DFT results

| compound | case | theory | remark | overall free-energy barrier ΔG‡ (25 °C, largest climb from the reactants or any earlier minimum) [kJ/mol] | decadic logarithm of the Eyring–Polanyi rate per bond in s⁻¹ at 25 °C with etchant at 1 mol dm⁻³ |
|---|---|---|---|---|---|
| Si–Si bond rupture in aqueous medium with OH⁻ as the etching species (silicon represented by the cluster Si(OH)$_3$–SiH$_3$) | with 3 extra explicit water molecules and 1 M etchant, via an associative route | ωB97M-V/C-PCM//B3LYP-D4 | this method missed its lab check | 47.2 | 4.5 |